Simulation summary

When an O atom (neighbours Ga at 1.77 Å (which has 4 O), Ga at 1.79 Å (4 O); 2.89 Å from the defect) at an O vacancy holding one H (charge -1; as H on metal; the missing O was bonded to 2 In and 2 Ga; nearest metals Ga at 1.8 Å, Ga at 2.3 Å, In at 2.5 Å, Zn at 3.4 Å and In at 3.5 Å) in a-InGaZnO4 cooled at a rate of 270 × 10¹² K/s is calculated with r²SCAN (remark: not checked against measurements; a learned potential made the glass; the structure isn't a minimum in HSE06; it may ionize in a larger cell; metals trap two of the electrons, and in HSE06 such forms are almost never as stable as charge +1; includes a lasting rearrangement of the glass; without the cell's charged background, about 0.2 eV higher per unit of positive charge; with the core hole its sign may differ), the initial-state O 1s binding-energy shift (relative to its element's mean in the defect-free film) is -0.65 eV and the initial-state O 1s binding-energy shift (relative to the same atom without the defect) is -1.03 eV.

When an O atom (bonded to 2 Ga and 1 Zn; 3.35 Å from the defect) at interstitial H (charge -1; as a hydroxyl; nearest metals Ga at 2.5 Å, Ga at 2.6 Å, Ga at 2.6 Å, In at 2.7 Å and Ga at 3.4 Å) in amorphous In-Ga-Zn-O (In:Ga:Zn = 1:2:1) is calculated with r²SCAN (remark: not checked against measurements; a learned potential made the glass; metals trap two of the electrons, and in HSE06 such forms are almost never as stable as charge +1; includes a lasting rearrangement of the glass; without the cell's charged background, about 0.2 eV higher per unit of positive charge; with the core hole its sign may differ), the initial-state O 1s binding-energy shift (relative to its element's mean in the defect-free film) is 0.19 eV and the initial-state O 1s binding-energy shift (relative to the same atom without the defect) is 0.37 eV.